First-principles data

[rev-vdW-DF2] WHBr on W(110): shortest bond between an W atom of the adsorbate and an W atom of the surface = 2.50 Å, shortest Br–W bond length between adsorbate and surface = 2.75 Å, shortest H–W bond length between adsorbate and surface = 1.90 Å, W-Br bond length of the adsorbed species = 2.53 Å, W-H bond length of the adsorbed species = 1.83 Å